InPd2Sr2 (C2/c, no. 15), +3% biaxial strain parallel to (100) / SevenNet-0 (machine-learned potential) / strain energy per atom: 6.982 meV/atom / average in-plane stress (tensile positive): 1.469 GPa
ZnMnSe2 (P3m1, no. 156) / PBEsol / maximum local spin moment: 4.181 Bohr magnetons
rutile (titania) / LDA / softest optical mode frequency at q = 0 (negative if unstable): 94.92 cm^-1
Ruddlesden-Popper dibarium stannate, +3% biaxial strain parallel to (001) / PET-OMat-S (machine-learned potential) / softest optical mode frequency at q = 0 (negative if unstable): 29.32 cm^-1
Co2Mo (P63/mmc, no. 194) / PET-OMat-S (machine-learned potential) (remark: without LO-TO splitting) / highest phonon wavenumber at q = 0 (without LO–TO splitting): 391 cm^-1
Nb3WO8 (P2/m) / PBE / volume per atom: 12 A^3/atom
Zn2Mg3O5 (R-3m, no. 166) / HSE06 / calculated direct gap Eg,dir: 4.723 eV
InCoAu (P63/mmc, no. 194) / PBEsol / electronic density of states near the Fermi level (within about 0.2 eV): 0.961 states/eV per atom / spin polarisation of the electronic states near the Fermi level: -45.55 % / maximum local spin moment: 0.728 Bohr magnetons
RuPtNi4Si6 (I-42m) / PBE / electronic density of states near the Fermi level (within about 0.4 eV): 0.477 states/eV per atom
NiPtFe6 (P4/mmm, no. 123), +2% (001) biaxial strain, out-of-plane dimension fixed / optB88-vdW / electronic density of states near the Fermi level (within about 0.2 eV): 0.953 states/eV per atom / spin polarisation of the electronic states near the Fermi level: -65.50 % / maximum local spin moment: 2.725 Bohr magnetons
CuLiS (F-43m, no. 216), pressurized to 12 GPa / r2SCAN+D3(BJ) / static dielectric constant: 8
Th2N2Se (I4/mmm), on the lattice of Th2N2Te / r²SCAN (remark: doubtful) / conduction-band effective mass: 0.38 m_e
In2YKSb2 (Pmm2, no. 25), pressurized to 3 GPa / PBE / a-axis length: 3.336 Å / b-axis lattice constant: 4.863 Å / unit-cell edge length c: 10.27 Å / crystal density: 5.992 g/cm³ / ⟨dNN⟩: 3.067 Å
W3HfSi3Ge (Pm, no. 6) / PET-OMat-S (machine-learned potential) / bulk elastic modulus: 196 GPa
LuYO3 (P3m1, no. 156), +3% biaxial strain parallel to (0001) / PBE / conduction-band effective mass: 0.41 m_e
HgCu3C (Pm-3m, no. 221), +1.2% biaxial strain parallel to (001) / PBE / calculated band gap: 0.0 eV